Task: estimate the r2SCAN+rVV10 result for C11H21AlO6 [P-1].
Answer: effective mass of electrons 18.00 m_e

Task: estimate the r2SCAN result for SnGeMoO6 [P42nm].
Answer: effective mass of electrons 8.30 m_e

Task: estimate the r2SCAN+U result for NiCoGeO4 [P4122].
Answer: effective mass of electrons 0.38 m_e

Q: What does r2SCAN give for Pb3O4 [Pbam]?
A: The effective mass of electrons is 0.62 m_e.